Sn₅CdO₆ in Pmm2, orthorhombic, bismuth atom occupying a tin lattice site (site 2 of 3), 1 in 10 | DFT-PBE | DOS near E_F (about ±0.4 eV): 0.126 states/eV per atom
omega-tungsten diboride, neutral boron vacancy (site 1 of 3), 48-atom cell | DFT-PBEsol | DOS near E_F (about ±0.4 eV): 0.296 states/eV per atom
Ta₂SeS₃ in P3m1, trigonal | DFT (LDA) | DOS near E_F (about ±0.4 eV): 0.465 states/eV per atom
CdCr₆Ge in Pm3̄, cubic, neutral germanium-on-cadmium antisite defect, 32-atom cell | DFT-PBEsol | DOS near E_F (about ±0.4 eV): 0.771 states/eV per atom
indium bismuthide in P4/nmm, tetragonal, germanium atom occupying an indium lattice site, 12.5% Ge | DFT (LDA) | DOS near E_F (about ±0.4 eV): 0.353 states/eV per atom
Cu₉Ni in P6̄m2, hexagonal | DFT-r2SCAN | DOS near E_F (about ±0.4 eV): 0.417 states/eV per atom | spin polarisation in the vicinity of the Fermi level: -14.67 % | largest atomic spin magnetic moment: 0.308 μ_B
Au2CuSn3 in Cmc21 | r2SCAN+D3(BJ) | DOS near E_F (about ±0.4 eV): 0.341 states/eV per atom
WNbS₄ in P6̄m2, hexagonal, vanadium atom occupying a niobium lattice site, 1 in 4 | PBE+rVV10L | DOS near E_F (about ±0.4 eV): 0.345 states/eV per atom | spin polarisation in the vicinity of the Fermi level: -8.42 % | largest atomic spin magnetic moment: 0.694 μ_B
AlHf in P4/mmm, tetragonal, niobium atom occupying a hafnium lattice site, 25% Nb | DFT-PBEsol | DOS near E_F (about ±0.4 eV): 0.639 states/eV per atom
zirconium ditelluride in P3̄m1, trigonal, neutral oxygen interstitial defect, 27-atom cell | DFT-PBE | DOS near E_F (about ±0.4 eV): 0.326 states/eV per atom
Ni₂LaP₂ in I4/mmm, tetragonal, zinc atom occupying a nickel lattice site, 1 in 10 | DFT-PBE | DOS near E_F (about ±0.4 eV): 0.588 states/eV per atom
Sn3Ge2Si in P3m1, Bi substituting for Sn (next to 3 Ge and 1 Sn), 1 in 12 | WC | DOS near E_F (about ±0.4 eV): 0.139 states/eV per atom
Ti6CN5 in P-1 | r2SCAN+D3(BJ)-ATM | DOS near E_F (about ±0.4 eV): 0.383 states/eV per atom
Ru₂B₃ in P6₃/mmc, hexagonal, carbon atom occupying a boron lattice site (3-fold site), 16.7% C | SCAN | DOS near E_F (about ±0.4 eV): 0.443 states/eV per atom
NiPd₂PtSi₂Ge₂ in Pm, monoclinic | LAK | DOS near E_F (about ±0.4 eV): 0.261 states/eV per atom
molybdenum ditelluride, bismuth atom occupying a molybdenum lattice site in a sheet, 25% Bi | DFT-r2SCAN | DOS near E_F (about ±0.4 eV): 0.385 states/eV per atom